DFT results

At the scalar-relativistic ωB97M-V level, an isolated neutral Si–As atom pair (lowest state found, impact parameter b = 0, vs. Ecm) (remark: not checked against measurements) shows a distance of closest approach at 1 eV of 1.639 Å, a distance of closest approach at 3 eV of 1.572 Å, a distance of closest approach at 10 eV of 1.426 Å, a distance of closest approach at 30 eV of 1.215 Å, a distance of closest approach at 100 eV of 0.931 Å and a distance of closest approach at 300 eV of 0.702 Å.
At the r²SCAN+rVV10 level, a free-standing (001) slab of polar orthorhombic (Pca21) ZrO2 with 6 cation layers (polar direction [001], HF taken up on top and bottom (2 each per 27 Å² cell), faces identified by the polarization of the freshly cut slab) (remark: not checked against measurements; the film left that phase as it relaxed, and what it became depends on the search) shows an avg. bond length (cation layer no. 1 from the +P surface) of 2.117 Å, an avg. bond length (cation layer no. 2 from the +P surface) of 2.129 Å, an avg. bond length (cation layer no. 3 from the +P surface) of 2.127 Å, an avg. bond length (cation layer no. 4 from the +P surface) of 2.127 Å, an avg. bond length (cation layer no. 5 from the +P surface) of 2.129 Å and an avg. bond length (cation layer no. 6 from the +P surface) of 2.117 Å.
According to r2SCAN meta-GGA, an In atom (bonded to 6 O; 3.93 Å from the defect) at an O vacancy (charge 0; the missing O was bonded to 1 In and 2 Ga; nearest metals Ga at 1.6 Å, Ga at 1.7 Å, In at 2.2 Å, In at 3.3 Å and Ga at 3.5 Å) in a-InGaO (In:Ga = 1:2) (remark: not checked against measurements; a learned potential made the glass; with the core hole its sign may differ) has an In 1s binding energy shift in the initial-state approximation, relative to the In mean in the pristine film of -0.53 eV and an In 1s BE shift (initial state only, same atom, defective minus pristine) of -0.03 eV.
At the scalar-relativistic Hartree-Fock level, an isolated neutral Xe–Pb atom pair (lowest-lying state found, unrestricted orbitals) (remark: unlike r2SCAN's) shows a number of spin-up minus spin-down electrons with the atoms 0.6 Å apart of 2, a number of spin-up minus spin-down electrons with the atoms 0.7 Å apart of 6 and a number of spin-up minus spin-down electrons with the atoms 0.8 Å apart of 6.
According to r²SCAN+rVV10, Al(NMe2)3 adsorbed on bare NiAl(110) (coverage 1.08 per nm², intact) has a Bader charge on the adsorbate (net, positive for electron loss) of -0.28 e and a Δφ upon adsorption of -1.08 eV.
At the vdW-DF2 level, F2 adsorbed on bare RuAl(110) (coverage 1.00 per nm², reacted: split into 2 × F (on Al and Ru), 1 F-F bond opened) (remark: the same calculation in r2SCAN+rVV10 missed its lab check) shows an E_ads for reactive adsorption from the gas phase (negative if exothermic) of -7.50 eV.
According to CCSD(T)//ωB97X-D3(BJ), ion-pair dissociation of gaseous BO into B⁺ and O⁻ by electron impact (remark: not checked against measurements) has a 0 K thermochemical threshold energy of 15.04 eV.
According to PBEsol ΔSCF on r²SCAN+rVV10 geometries, a C atom (in C2H7HfO3Zn; bonded to 3 H and C) of the adsorbed product of the step Hf-O-H* + ZnEt2 → Hf-O-ZnEt* + C2H6 (earlier: HfCl4 binds at O-H and loses Cl as HCl, then H2O replaces the grafted group's Cl with OH, releasing HCl (three times)) on hydroxylated α-cristobalite SiO2(101) (single silanols, 4.9 OH/nm²) (coverage 0.61 × 10¹⁴ cm⁻²) (remark: not checked against measurements; the product may have lower forms) has a core-level C 1s binding-energy shift (relative to C bonded to 3 H and C in gaseous ZnEt2) of -0.33 eV.